DFT results

[PBE0-D3(BJ) on r2SCAN+rVV10 geometries] normal-density SiO2 continuous random network generated by bond switching, one HCl molecule, most favorable site in one cell, center to nearest glass atom 2.74 Å before insertion, shortest contact after insertion 1.74 Å for H–O (remark: not checked against measurements; the glass is a bond-switching model): dissolution energy (referenced to the free gas, negative if favorable) = -0.35 eV
[r2SCAN] amorphous-phase InGaZnO4, O atom (bonded to 2 In and 1 Zn; 2.83 Å from the defect) at an O vacancy holding one H (charge -1; as H on metal; the missing O was bonded to 2 In, 1 Ga and 1 Zn; nearest metals In at 1.8 Å, Zn at 1.9 Å, Ga at 2.3 Å, In at 2.6 Å and Zn at 3.0 Å) (remark: not checked against measurements; a learned potential made the glass; it may ionize in a larger cell; metals trap two of the electrons, and in HSE06 such forms are almost never as stable as charge +1; without the cell's charged background, about 0.2 eV higher per unit of positive charge; with the core hole its sign may differ): initial-state O 1s core-level binding energy shift relative to the O average in the defect-free film = -0.84 eV, O 1s binding energy shift in the initial-state approximation, relative to the same atom without the defect = -0.20 eV
[r2SCAN+rVV10] isolated AlN(0001) slab of 6 cation planes built from the P6_3mc wurtzite phase, 2×2 cell, with 1 × (F⁻ added on the positive face and H⁺ added on the negative face) per 33 Å² cell, faces named by its polarization as cut (remark: not checked against measurements; the film left that phase as it relaxed, and what it became depends on the search): surface excess energy per unit area relative to the parent crystal and gaseous HF at 0 K, averaged over both sides = 1.837 J m⁻², formation energy from bulk wurtzite (P63mc) and free HF molecules at 0 K = 318.4 meV per cation
[HSE06] P on Si's site with added H near the interface of nitrided SiO2 on 4H-SiC(11-20), 2.2 Å on the 4H-SiC side of interface 1 (remark: one site in one model; its depth differs with its charge; this method missed its lab check): Fermi contact term of the P-31 hyperfine interaction on the highest-spin-density atom, charge state +1 = 1371.3 MHz
[DD-PBE0 on HSE06 geometries] silicon-I, Au_Si-In_Si, charge 0, spin 1, about C3v symmetry, nucleus: Si with 4 Si at 2.34 to 2.36 Å, 3.93 Å from the atom with the most spin, mean of 6 alike (remark: the ground state is unsure; the isotropic part lacks core polarization): ²⁹Si a_iso = -2.76 MHz, b(²⁹Si) (A∥ = a + 2b) = -1.81 MHz
[r2SCAN on HSE06 geometries] wurtzite gallium(III) nitride, Ca_Ga-H_i, charge +1, spin 1/2, about C1 symmetry, nucleus: Ga with 4 N at 1.91 to 1.98 Å, 1.98 Å from the atom with the most spin: ⁶⁹Ga quadrupole coupling constant = 18.9 MHz, integrated spin magnetization in the atom's Voronoi volume = -0.005 electrons
[transition-state theory on RPBE//r2SCAN+rVV10] (100) surface of β-ZrF4, ligand transfer F* + SiHCl(CH3)2 → H* + SiFCl(CH3)2, which hands H to a top Zr atom (originally bonded to 6 F), cell area 1.54 nm² (remark: r2SCAN+rVV10 missed its lab check on barriers; a lower path may exist): log10 of the rate per vacant site in s⁻¹ for barrier crossing from the gas phase, 1 Torr and 150 °C = -15.8, log10 of the rate per vacant site in s⁻¹ for barrier crossing from the gas phase, 1 Torr and 250 °C = -12.8, log10 of the rate per vacant site in s⁻¹ for barrier crossing from the gas phase, 1 Torr and 350 °C = -10.8
[r2SCAN+rVV10] P-doped amorphous SiO2 (PSG) with eight Si atoms for every P atom (simulation cell Si32P4O74), reaction P-O + H2S → P-SH + H-O of one molecule with one P-O bond, single typical site: bond length 1.58 Å, P under attack with 4 O neighbors, departing O with 2 P neighbors and a bond angle of 132° (remark: the glass is a bond-switching model; the highest of 2 saddles; a higher saddle may lie on the way): zero-point energy correction to the transition-state energy relative to the free gas and the empty glass = 0.02 eV
[optB88-vdW//rev-vdW-DF2] the reaction Ta(CH3O)(NH3)* → Ta(CH3O)(NH2)* + H* on N-terminated ε-TaN(10-11) (remark: this method puts whole depositions too far uphill): ΔE of reaction with adsorbates at infinite separation = -1.56 eV
[PBEsol (partly with r2SCAN force constants) + T-matrix] cassiterite (stannic oxide), Fe_i center, charge state +3, 5 unpaired electrons (remark: not checked against measurements; the defect's scattering is probably a little low; a charged defect's resonance can depend on the cell's size; leaves out scattering by the defect's spin or reorientation; rough, as an atom is too loosely held to be harmonic): first (lowest) phonon-scattering resonance frequency, from phase shifts, whether sharp or broad = 1.1 THz
[HSE06 on r2SCAN+rVV10 geometries] wurtzite AlN doped with O (6.25% of anion sites), charge-compensated by cation vacancies (2.08% of cation sites), (0001) film at 0% biaxial strain, Al47N45O3 cell, lowest unconstrained path found for polarization reversal in 48 formula units (remark: not checked against measurements): barrier height for polarization switching = 81.0 meV per formula unit
[rev-vdW-DF2 on r2SCAN+rVV10 geometries] one O2 molecule on free-standing monolayer h-BN with a four-atom pore (one N and its three nearest neighbours) whose 6 edge atoms are each terminated by one H, at the transition state for permeation: net magnetic moment = 2 Bohr magnetons